Computed values

[DFT (LDA)] rhombohedral graphite (C), started as R-3m (form 2): total energy with respect to the R-3m structure (form 1) = -4.36 meV per atom